{"formula": "TiNbO4", "case": "(110)-oriented slab, ~7 Å slab cut parallel to {100} of the tetragonal parent structure, with Se occupying the outermost O sites", "xc": "r2SCAN", "work function [eV]": 5.33}
{"formula": "TiSn2TaS8", "sg": "P2/m", "case": "sheet, 1 layer", "xc": "rVV10", "formation energy [eV per atom]": -0.77}
{"formula": "Fe4Co6AlGa", "sg": "C2/m, No. 12", "xc": "r2SCAN", "density of states within about 0.4 eV of the Fermi level [states/eV per atom]": 0.284, "spin polarisation near the Fermi level [%]": 17.74, "largest spin moment on one atom [μB]": 2.975, "energy of mixing from Fe2Co3Al and Fe2Co3Ga in the Cmmm structure [meV/atom]": -0.043}
{"formula": "RhPdGa", "sg": "I4mm", "case": "(100) surface, 11.6 Å film", "xc": "r2SCAN", "density of states within about 0.2 eV of the Fermi level [states/eV per atom]": 0.666}
{"formula": "HfNiAl5", "sg": "P4/mmm, No. 123", "case": "Ti(Hf) defect, substituted fraction x = 1/4", "xc": "r2SCAN", "substitution energy [eV]": 0.08}
{"formula": "CdZn2Se2Te", "sg": "P3m1", "case": "(11-20) surface, 8.4 Å film", "xc": "HISS+SOC", "computed band gap [eV]": 2.69}
{"formula": "Mn2Fe5Al", "sg": "I4/mmm", "case": "(100) surface, 5.8 Å film", "xc": "HISS", "net magnetic moment [μB per atom]": 2.72}
{"formula": "MgGa2HfO6", "sg": "R3", "case": "neutral Cu interstitial, 40-atom cell, from the pure elements", "xc": "vdW-DF2", "remark": "doubtful: it includes the strain energy of another functional's geometry", "formation energy [eV]": 5.81}
{"formula": "Ba2Au4AgSi3", "sg": "C222, No. 21", "case": "Ge(Si) defect (5-fold site), substituted fraction x = 1/9", "xc": "PET-OMAD-S (machine-learned potential)", "substitution energy [eV]": -0.09}
{"formula": "ScPd4As2", "sg": "P4_2/mnm, No. 136", "case": "(001)-oriented surface, thickness t = 10.0 Å", "xc": "rMS-RPBEl", "work function [eV]": 4.39}
{"formula": "Be12Fe", "sg": "I4/mmm, No. 139", "case": "V(Fe)^{×} defect, 52-atom supercell", "xc": "PBEsol", "density of states within about 0.4 eV of the Fermi level [states/eV per atom]": 0.178}
{"formula": "BiSbTe3", "case": "Bi(Sb)^{×} defect in a sheet, 20-atom supercell, referenced to the pure elements", "xc": "PBEsol", "formation energy [eV]": -0.24}